First-principles data

rev-vdW-DF2 gives the reaction Me-amd* → CH3NC(CH2)NCH3* + H* on Al/Cu-terminated θ-CuAl2(101) (Me-amd: N,N'-dimethylacetamidinate) (remark: not checked against measurements) an energy of reaction with all species adsorbed separately of 0.53 eV.
DFT-r2SCAN predicts that an interstitial Mo atom in low-density a-SiO2 (0 charge state, average over supercells) (remark: the glass is a bond-switching model) has a Mo Bader charge, initial configuration of migration of 0.93 e, a net magnetic moment (spin) before the hop of 4 μ_B, a closest-atom distance from Mo at the starting site for migration of 1.98 angstrom and a lattice strain energy of the amorphous network before the migration jump of 5.33 eV.
r2SCAN+rVV10//rev-vdW-DF2 gives the reaction IrCp(CO)2(g) → Ir(s) + 5/2 C2H2(g) + 2 CO(g) (remark: this method missed its lab check, putting depositions too far uphill) a ΔE_elec of reaction of 6.79 eV, a ΔG at 200 °C with each gas at 1 bar of 3.85 eV, a ΔG at 300 °C with each gas at 1 bar of 3.30 eV and a ΔG at 400 °C with each gas at 1 bar of 2.75 eV.
ωB97X-D3(BJ) gives the protonolysis reaction GeH4(g) + (CH3)3CNH2(g) → GeH3NHC(CH3)3(g) + H2(g) a length of the newly formed Ge–N bond in the first product of 1.84 angstrom, a Mayer bond index for the Ge-N bond formed in the first product of 1.03, a Hirshfeld charge of Ge in the first product of 0.32 e, a newly formed H–H bond length in the second product of 0.76 angstrom and a Mayer BO (new H-H bond, product 2) of 1.00.
DFT-r2SCAN gives a Rh-for-Sn substitution in tetragonal rutile tin dioxide (ground-state structure at each charge state q) (remark: not checked against measurements) an ε(0/−) − Ev of 1.65 eV, a pressure dependence of the (0/-1) level above EV, d(ET − EV)/dP of 17 meV/GPa and a d(EC − ET)/dp, 0/-1 level of 36 meV/GPa.
ωB97M-V/SMD//B3LYP-D4 predicts that the first transition state in the aqueous oxidation of the Si-Si bond of SiF3-SiH2BH3⁻ (a cluster model of boron-doped silicon) by peracetic acid (3 further explicit waters, etchant at 1 mol/L, multistep oxidation; at this point: Si-O forms and H transfer) has a bond order (Wiberg) of the Si–Si linkage to the departing fragment of 0.91, a partial charge on the central Si from IAO population analysis of 1.59 e, a q_IAO(leaving Si) of 0.27 e and a WBI(Si–O, forming) of 0.30.
HSE06 (partly with r2SCAN force constants) + T-matrix and Boltzmann transport gives a Sb-for-Te substitution in zinc telluride (F-43m) (defect charge -1, concentration 1e20 cm⁻³, carrier-phonon scattering not included) (remark: the same calculation in r2SCAN missed its lab check on dopants that give free carriers; the defect's scattering is probably a little low; the change in the bonds probably reaches beyond the atoms calculated) a κ_lat(200 K) of 27.0 W m-1 K-1, a κ_lat(400 K) of 12.0 W m-1 K-1 and a κ_lat(600 K) of 7.25 W m-1 K-1.
DFT-r2SCAN predicts that an O atom (bonded to 3 In and 1 Zn; 2.96 Å from the defect) at an O vacancy (charge +2; the missing O was bonded to 3 In and 1 Zn; nearest metals Zn at 1.3 Å, In at 2.3 Å, In at 2.4 Å, In at 2.9 Å and Zn at 3.2 Å) in In-Zn-O in the amorphous phase (In:Zn at. ratio 5:1) (remark: such values missed their lab check; a learned potential made the glass; includes a lasting rearrangement of the glass) has a nuclear quadrupole coupling constant C_Q of ¹⁷O of 4.61 MHz and an asymmetry parameter of the nuclear quadrupole interaction of 0.86.